Formula	System	Theory	Remark	Result
V_O in a-In-Ga-Zn-O (In:Ga:Zn = 4:1:1)	174-atom sample no. 3	HSE06 (relaxed in HSE06) + transition-state theory with r2SCAN prefactors	a learned potential made the glass; not checked against measurements	activation energy of the defect's diffusivity (charge +2, 100 to 400 °C) 1.02 eV; log10 of the diffusivity's Arrhenius prefactor in cm²/s (charge +2, 100 to 400 °C) -2.3
V_O in a-In-Ga-Zn-O (In:Ga:Zn = 5:1:3)	168-atom sample no. 1	HSE06 + transition-state theory with r2SCAN prefactors	a learned potential made the glass; not checked against measurements; a lower path may be missing	activation energy of the defect's diffusivity (charge +2, 100 to 400 °C) 1.20 eV; log10 of the diffusivity's Arrhenius prefactor in cm²/s (charge +2, 100 to 400 °C) -3.0
a-In-Ga-Zn-O (In:Ga:Zn = 1:3:6) containing an H_i defect	154-atom sample no. 3	HSE06 (relaxed in HSE06) + transition-state theory with r2SCAN prefactors	a learned potential made the glass; the activation energy is too high, to judge by measurements	activation energy of the defect's diffusivity (charge +1, 100 to 400 °C) 1.13 eV; log10 of the diffusivity's Arrhenius prefactor in cm²/s (charge +1, 100 to 400 °C) -2.0
V_O in a-In-Ga-Zn-O (In:Ga:Zn = 1:1:4)	mean over samples	DD-PBE0 + transition-state theory with r2SCAN prefactors	a learned potential made the glass; not checked against measurements	activation energy of the defect's diffusivity (charge +2, 100 to 400 °C) 1.57 eV